Simulation summary

nickel oxide Ni2O3 (R-3c, No. 167), (01-12)-oriented surface, slab: large by learned potential, on a structure that it relaxed and DFT didn't -> MLIP adsorption energy of COOH at the MLIP-relaxed geometry, without DFT relaxation -2.57 eV, MLIP adsorption energy of HCOO at the MLIP-relaxed geometry, without DFT relaxation -0.33 eV, COOH adsorption energy minus HCOO adsorption energy from a machine learning potential on its own optimised structure without DFT reoptimisation -2.245 eV